Calculated properties

1. clean In0.5Ga0.5P(110) surface, reaction AsH3(g) → AsH2* + H* (dissociative adsorption; AsH2 goes to the Ga atom and H to the P atom) at two bonded surface atoms (bare Ga and bare P), 1.36 nm² surface cell: r2SCAN+rVV10 (remark: one random arrangement of the alloy) d(As–Ga) at the TS (bond formed) 2.49 Å, d(H–P) at the TS (bond formed) 1.72 Å, d(As–H) at the TS (bond cleaved) 1.82 Å, lower bound on the imaginary frequency of the transition state 881 cm⁻¹